Calculated properties

| crystal | space group | system | theory | lowest Cd–Zn antisite pair formation energy [eV] |
|---|---|---|---|---|
| tetragonal ordered Cd$_{0.5}$Zn$_{0.5}$Te | I$\bar{4}$2d | elements: Cd and Zn | HSE06 | 0.08 |